vdW-DF2 run on Ba4GeP (space group Fddd) finished: D(E) averaged from about 0.4 eV below to about 0.4 eV above EF = 0.643 states/eV per atom